compound & space group & case & method & result & measured \\
\hline
triclinic LaSeO$_3$F & P$\bar{1}$, No. 2 & - & SevenNet-0 (machine-learned potential) & VRH shear modulus G 15.18 GPa; VRH-averaged elastic modulus E 40.54 GPa; Hill-averaged Poisson ratio 0.335; longitudinal sound speed in the polycrystalline material 3.933 km/s; polycrystalline shear wave velocity 1.958 km/s; elastic Debye temperature θ$_D$ 241.3 K & - \\
orthorhombic FrCs$_3$Br$_4$ & Cmmm, No. 65 & (010) in-plane biaxial strain of -2.25% & r2SCAN & strain energy per atom 5.543 meV atom⁻¹; average of the two in-plane principal stresses (tension taken as positive) -0.850 GPa & - \\
YScIn2N4 & C2/m & - & MACE-MPA-0 (machine-learned potential) & VRH shear modulus G 76.99 GPa; VRH-averaged elastic modulus E 195.2 GPa; Hill-averaged Poisson ratio 0.268; longitudinal sound speed in the polycrystalline material 6.038 km/s; polycrystalline shear wave velocity 3.401 km/s; elastic Debye temperature θ$_D$ 478.1 K & - \\
SiGe & Fmmm & at 2 GPa & M06-SX & theoretical band gap E$_g$ 0.29 eV & Si0.5Ge0.5 (alloy, amorphous): optical gap 1.45 eV (film, hydrogenated a-Si,Ge:H, about 50 at.% Ge, glow discharge, Tauc plot) \\